Simulation summary

compound & symmetry & method & remark & result \\
\hline
CaMg$_2$Te$_3$ & Cmcm, No. 63 & PET-OMAD-S (machine-learned potential) & doubtful: the cell and its end members may not have kept one structure & ΔE$_{mix}$ vs. P63mc MgTe and P63mc CaTe 45.65 meV/atom \\
HfRuRhGa & F$\bar{4}$3m, No. 216 & WC & - & density of states within about 0.2 eV of the Fermi energy 0.096 states/eV per atom \\
Zr$_3$Ti$_2$Zn & P4/mmm, No. 123 & HISS & - & density of states within about 0.2 eV of the Fermi energy 0.905 states/eV per atom; G$_{Hill}$ 42.76 GPa; polycrystalline Young's modulus (Hill) 113.3 GPa; single-crystal elastic constant C11 181.1 GPa; single-crystal elastic constant C12 38.06 GPa; single-crystal elastic constant C13 100.1 GPa \\
ordered Ga$_{0.5}$Al$_{0.5}$As & Pmc2$_1$, No. 26 & SCAN0 & - & calculated E$_g$^dir 2.688 eV \\